3C-carborundum (F-43m), Sr incorporated on the Si sublattice, q = +2, 2 unpaired spins, without phonon-carrier scattering by HSE06 (partly with r²SCAN force constants) + T-matrix and Boltzmann transport (remark: the same calculation in r2SCAN missed its lab check on dopants that give free carriers; the defect's scattering is probably a little low; leaves out scattering by the defect's spin or reorientation; may not be converged in the phonon mesh; from a small supercell, whose images affect the defect strongly) => lattice thermal conductivity at 300 K (1e17 defects/cm³) 537 W/(m K), lattice thermal conductivity at 300 K (1e18 defects/cm³) 511 W/(m K), lattice thermal conductivity at 300 K (1e19 defects/cm³) 397 W/(m K), lattice thermal conductivity at 300 K (1e20 defects/cm³) 177 W/(m K)
cubic diamond (carbon), Ba substitutional, uncharged defects, concentration 1×10^20 cm^-3 by r²SCAN + T-matrix and Boltzmann transport (remark: this method missed its lab check) => lattice thermal conductivity at 300 K (free paths limited by boundaries to 20 nm) 56.2 W/(m K), lattice thermal conductivity at 300 K (free paths limited by boundaries to 100 nm) 134 W/(m K), lattice thermal conductivity at 300 K (free paths limited by boundaries to 1000 nm) 221 W/(m K)
GaAs (gallium monoarsenide), H incorporated on the As sublattice, +2 charge state, H displaced from the lattice site on relaxation, without phonon–carrier scattering by HSE06 (partly with r²SCAN force constants) + T-matrix and Boltzmann transport (remark: the same calculation in r2SCAN missed its lab check on dopants that give free carriers; the defect's scattering is probably a little low; rough, as an atom is too loosely held to be harmonic) => lattice thermal conductivity at 300 K (1e17 defects/cm³) 46.0 W/(m K), lattice thermal conductivity at 300 K (1e18 defects/cm³) 44.1 W/(m K), lattice thermal conductivity at 300 K (1e19 defects/cm³) 33.5 W/(m K), lattice thermal conductivity at 300 K (1e20 defects/cm³) 15.0 W/(m K), lattice thermal conductivity at 300 K (1e21 defects/cm³) 4.82 W/(m K)
α-aluminium oxide, Cu interstitial defect, defects of charge +1, no scattering by free electrons or holes, mean over crystal directions by PBEsol (partly with r²SCAN force constants) + T-matrix and Boltzmann transport (remark: the same calculation in r2SCAN missed its lab check on dopants that give free carriers; the defect's scattering is probably a little low; rough, as an atom is too loosely held to be harmonic) => lattice thermal conductivity at 300 K (1e17 defects/cm³) 36.4 W/(m K), lattice thermal conductivity at 300 K (1e18 defects/cm³) 36.3 W/(m K), lattice thermal conductivity at 300 K (1e19 defects/cm³) 35.3 W/(m K), lattice thermal conductivity at 300 K (1e20 defects/cm³) 28.9 W/(m K), lattice thermal conductivity at 300 K (1e21 defects/cm³) 15.4 W/(m K)
AlN (aluminium nitride), Si interstitial defect, q = +4, defect density 1×10²⁰ cm⁻³, without phonon-carrier scattering by HSE06 (partly with r²SCAN force constants) + T-matrix and Boltzmann transport (remark: the same calculation in r2SCAN missed its lab check on dopants that give free carriers; the defect's scattering is probably a little low; rough, as an atom is too loosely held to be harmonic) => lattice thermal conductivity at 300 K (perpendicular to c) 105 W/(m K), lattice thermal conductivity at 300 K (along c) 103 W/(m K)